First-principles data

Crystal	Case	Functional	Remark	Mean Born effective charge Z*_aa of Sr [e]	Mean Born charge of strontium in the b direction [e]	Average c-axis Born charge of strontium [e]	Mean Born effective charge Z*_aa of La [e]	Mean Born charge of lanthanum in the b direction [e]	Average c-axis Born charge of lanthanum [e]
(La, Li) co-doped SrZrO₃ perovskite (1 La and 1 Li on Sr sites per 8 f.u.)	cell relaxed to zero stress, most favorable configuration found, in space group Pm, pseudocubic coordinate system with a ≤ b ≤ c	PBEsol on r2SCAN+rVV10 geometries	not checked against measurements	2.44	2.47	2.55	4.34	3.91	3.80